Calculated properties

According to DFT-PBEsol, SnGe3RuP4 (space group P1) has a compression modulus of 106 GPa.

According to DFT-PBEsol, C$_{3}$Cd$_{3}$Se (space group P$\bar{6}$m2) has an enthalpy of formation of 0.82 eV/atom.

According to PET-OMat-S (machine-learned potential), BaAgGa6 (space group P4/mmm) has an enthalpy of formation of -0.28 eV/atom.

According to hybrid DFT (HSE06), CaGa$_{2}$Zn (space group R$\bar{3}$m) has a volume of 21.6 Å^3/atom.